- MnIr3Al2 in P4/mmm: r²SCAN ε_2 at 3 eV excluding the intraband (Drude) term 14, ε_2 at 5 eV excluding the intraband (Drude) term 9.4
- Tl2CaP2O6 in R-3m: HSE calculated electronic band gap 4.68 eV
- HfNiRhCu in Pmmm: r²SCAN ε_2 at 3 eV excluding the intraband (Drude) term 23, ε_2 at 5 eV excluding the intraband (Drude) term 9.0
- HfMoAs4 in Cm: r²SCAN main component V_zz of the EFG tensor at Hf -8.05 ×10²¹ V/m², (V_xx − V_yy)/V_zz at the Hf site 0.24, magnitude of e²qQ/h at the Hf site 656 MHz, maximum hafnium nuclear quadrupole resonance (NQR) frequency 140 MHz, main component V_zz of the EFG tensor at Mo -7.52 ×10²¹ V/m², (V_xx − V_yy)/V_zz at the Mo site 0.74
- CuP2 (copper diphosphide) in P21/c: r²SCAN average Bader volume of Cu 13.4 Å3, average Bader volume of P 17.3 Å3
- Sc3ZnGa3Ge2 in P-62m: r²SCAN modulus of rigidity 45.2 GPa, elastic modulus 116 GPa, Poisson's coefficient ν 0.29, theoretical density 5.83 g/cm3, bulk modulus of elasticity 91.5 GPa, Ranganathan–Ostoja-Starzewski anisotropy index 0.06
- CaMg2As2 in P-3m1: r²SCAN main component V_zz of the EFG tensor at Ca -0.10 ×10²¹ V/m², (V_xx − V_yy)/V_zz at the Ca site 0.00, magnitude of e²qQ/h at the Ca site 0.098 MHz, maximum calcium nuclear quadrupole resonance (NQR) frequency 0.021 MHz, main component V_zz of the EFG tensor at Mg 0.26 ×10²¹ V/m², (V_xx − V_yy)/V_zz at the Mg site 0.00
- EuNp4N5 in R-3m: r²SCAN volume per atom 15.4 A^3/atom
- ScPdAuIn in F-43m: r²SCAN E_f -0.77 eV atom⁻¹
- SnTeI6 in C2/m: r²SCAN+rVV10 reflectance at 450 nm 44 %, reflectance at 550 nm 42 %, reflectance at 633 nm 40 %, reflectance at 650 nm 40 %
- TiNb2Bi in Cmcm: r²SCAN modulus of rigidity 40.1 GPa, elastic modulus 107 GPa, Poisson's coefficient ν 0.34, theoretical density 9.16 g/cm3, bulk modulus of elasticity 111 GPa, Ranganathan–Ostoja-Starzewski anisotropy index 0.56
- YScAsTe in R3m: r²SCAN+rVV10 E_f -1.61 eV atom⁻¹
- Ac3Ta2N5S2 in I4/mmm: r²SCAN energy separation ΔE to the next valence band 0.00 eV
- UZrPN2 in P3m1: r²SCAN E_f -1.60 eV atom⁻¹
- RbNpN2 in C2/m: r²SCAN magnitude of e²qQ/h at the N site 0.365 MHz, maximum nitrogen nuclear quadrupole resonance (NQR) frequency 0.328 MHz
- KInPuCl5 in P-1: r²SCAN+U average Bader volume of K 21.9 Å3, average Bader volume of In 36.0 Å3, average Bader volume of Pu 20.6 Å3, average Bader volume of Cl 35.5 Å3
- KAuSe5 in Ibam: HSE calculated electronic band gap 1.78 eV
- BaAg2Sn2 in P4/nmm: r²SCAN E_f -0.41 eV atom⁻¹
- LaScPd2 in P4/mmm: r²SCAN real permittivity ε′ at 633 nm -4.1, imaginary relative permittivity (2nk) at 633 nm 15
- ordered Mg2.5Zn0.5Al in Cmcm: r²SCAN real permittivity ε′ at 633 nm -36, imaginary relative permittivity (2nk) at 633 nm 14
- La10S19 in P42/n: r²SCAN average Bader volume of La 20.3 Å3, average Bader volume of S 25.5 Å3
- Hf3Co2Ru in P4/mmm: r²SCAN modulus of rigidity 90.5 GPa, elastic modulus 230 GPa, Poisson's coefficient ν 0.27, theoretical density 12.8 g/cm3, bulk modulus of elasticity 169 GPa, Ranganathan–Ostoja-Starzewski anisotropy index 0.11
- HfRhIrPt in Pmmm: r²SCAN DOS(E_F) (with SOC) 0.46 per eV per atom, cohesive energy with SOC 6.65 eV atom⁻¹
- Tl2HgReCl8 in P-1: r²SCAN+rVV10 volume per atom 28.4 A^3/atom
- Ag2NiTi2Se6 in P-31m: r²SCAN shortest Ni–Se bond length 2.53 Å, shortest Ti–Se bond length 2.58 Å, shortest Ag–Se bond length 2.83 Å
- C16H14N2O3 in P-1: r²SCAN+rVV10 shifted to the HSE06 gap photon energy hν at the 1 per micron onset of direct absorption 3.64 eV, calculated blueshift of the absorption onset from the bandgap 0.00 eV, photon energy hν at the 10 per micron onset of direct absorption 3.83 eV, direct optical absorption coefficient α at λ = 589 nm 0.00 per μm, maximum theoretical PV efficiency for a 0.5-micrometer-thick absorber (direct absorption only) 0.7 %
- C12H18BaN8O10 in C2: r²SCAN+rVV10 main component V_zz of the EFG tensor at Ba 5.96 ×10²¹ V/m², (V_xx − V_yy)/V_zz at the Ba site 0.53, magnitude of e²qQ/h at the Ba site 34.0 MHz, maximum barium nuclear quadrupole resonance (NQR) frequency 17.8 MHz
- V3MoGa2C2 in P3m1: r²SCAN lightness (L*) 75, a* value 1, CIE 1976 b* coordinate -3, CIELAB chroma C* 3
- BiGa2IrO8 in Cmmm: r²SCAN antiferromagnetic transition temperature 47 K, T_ord (mean field) 80 K, Curie-Weiss temperature θ_CW -122 K, total magnon bandwidth W_mag 28 meV, speed of the fastest magnons 13 km/s
- MgAuGa2 in Cmcm: r²SCAN (remark: metallic, and in good metals electrons carry most of the heat) ratio of bulk to shear moduli (K/G) 3.07, longitudinal speed of sound 3.85 km/s, shear-wave speed c_s 1.83 km/s, mean sound speed 2.06 km/s, T_Debye 235 K, minimum lattice thermal conductivity κ_min 0.61 W/mK
- MgIrP in Pnma: r²SCAN plasma frequency 3.50 eV, RMS Fermi velocity 5.25 ×10⁵ m/s, ρλ 22.1 ×10⁻¹⁶ Ω m², ω_p,min 2.87 eV, largest intraband plasma frequency 4.09 eV, ρ × λ (best axis) 16.4 ×10⁻¹⁶ Ω m²
- PrCu2Ge2 in I4/mmm: r²SCAN (remark: metallic, and in good metals electrons carry most of the heat) ratio of bulk to shear moduli (K/G) 1.74, longitudinal speed of sound 4.90 km/s, shear-wave speed c_s 2.80 km/s, mean sound speed 3.11 km/s, T_Debye 355 K, minimum lattice thermal conductivity κ_min 0.86 W/mK